Computed values

InAlPAs(11-20) surface (space group P3m1, trigonal), thickness t = 8.1 Å / PBE+D3(BJ) / electron affinity: 3.83 eV
cubic aluminium nitride (space group F-43m, cubic) / LDA / theoretical largest gap near E_F: 3.239 eV / theoretical electronic gap between occupied and empty levels: 3.239 eV [measured: band gap = 5.34 eV (zincblende)]
HfZrC2(110) surface (space group P4/mmm, tetragonal), thickness t = 9.3 Å / PBE (remark: doubtful: the k-mesh, or the interpolation on it, may be too coarse) / average DOS within approximately ±0.2 eV of the Fermi level: 0.145 states/eV per atom
CrB-type calcium monosilicide / LDA / average DOS within approximately ±0.2 eV of the Fermi level: 0.484 states/eV per atom
TaMo2ReS8 (space group Pmm2), neutral S vacancy (site 2 of 4), 24-atom cell / HSE06@PBE / theoretical largest gap near E_F: 0.923 eV / theoretical electronic gap between occupied and empty levels: 0.923 eV
CaMg3H8 (space group Immm), Au substituting for Mg (site 1 of 2), 1 in 6 / WC (remark: doubtful: it includes the strain energy of another functional's geometry) / energy of substitution: 2.47 eV
HfZr2TaS8 (space group P2) / r2SCAN+D3(BJ) / theoretical energy band gap: 0.00 eV
In2TeSe (space group P3m1, trigonal), sheet, 1L nanosheet / SevenNet-0+D3(BJ) (machine-learned potential) / formation enthalpy: -0.29 eV/atom
Ge3Si3N8 (space group Pm) / r²SCAN / theoretical largest gap near E_F: 3.733 eV / theoretical electronic gap between occupied and empty levels: 3.733 eV
Ti3GeO8 (space group P2/m, monoclinic), neutral vacancy on the O sublattice (site 4 of 4), 48-atom supercell, elemental reference states / MACE-MPA-0+D3(BJ) (machine-learned potential) / formation energy E_f: 4.16 eV
silicon monophosphide (SiP), As at the P position (site 3 of 3) in a sheet, 1-in-18 replacement / PBE (remark: doubtful) / electron affinity: 3.90 eV
aluminium monoxycarbide (Al2CO) (space group R3m, rhombohedral) / HSE06 / theoretical energy band gap: 0.31 eV
In2GaPAs2 (space group P-4m2), neutral Ga-on-In antisite (next to 2 As and 2 P), 24-atom cell, from the pure elements / LDA (remark: doubtful: it includes the strain energy of another functional's geometry) / formation energy E_f: -0.16 eV
SnZnSe2 (space group R3m, rhombohedral), sheet, 1L nanosheet / PBE0@PBE (remark: doubtful) / ionization potential (IP): 6.26 eV
KRbAu2(110) surface (space group Fm-3m, cubic), thickness t = 8.7 Å / r2SCAN+rVV10 (remark: doubtful: it includes the strain energy of another functional's geometry) / E_surf: 0.30 J/m^2
Cs2PdPt2Se4 (space group Fmmm), (110) surface, 8.6 Å film / PBEsol / E_surf: 0.83 J/m^2
β-AlPt(110) surface, thickness t = 13.0 Å / PBEsol / electron work function: 4.85 eV
KCo2SbAs(100) surface (space group I4mm, tetragonal), thickness t = 3.8 Å / SevenNet-0 (machine-learned potential) / E_surf: 0.79 J/m^2
Cd3HgTe4(010) surface (space group Cm, monoclinic), thickness t = 9.2 Å / LDA / ionization potential (IP): 5.45 eV
HfSiC2 (space group R3m), Bi substituting for Hf, under +2.25% of biaxial strain in the (0001) plane (on the ordered crystal's own axes), 1 in 7 / PBE (remark: doubtful: the moment doesn't fit the electron count, so bands are partly filled on this k-mesh) / total spin moment per cell: 0.553 Bohr magnetons / largest on-site spin moment: 0.038 Bohr magnetons
Ba2CaPbO (space group P4/mmm, tetragonal) / PBE / mass density: 5.797 g cm⁻³ / mean nearest-neighbor separation: 2.852 Å / length of lattice vector a: 5.579 Å / lattice constant c: 4.951 Å / mean nearest-neighbour (NN) distance of barium for a coordination number of 2: 2.789 Å / mean nearest-neighbour (NN) distance of calcium for a coordination number of 2: 2.476 Å
AlB3N4 (space group Pm, monoclinic), neutral H at an interstitial site, 32-atom supercell, elemental reference states / LDA (remark: doubtful: it includes the strain energy of another functional's geometry) / formation energy E_f: 2.30 eV
Na4IrO4(001) surface (space group I4/m, tetragonal), thickness t = 4.8 Å / PBE / E_surf: 0.41 J/m^2
NaIn (space group Fd-3m) / LDA / average DOS within approximately ±0.2 eV of the Fermi level: 0.272 states/eV per atom / average Fermi velocity: 7.286 10⁵ m/s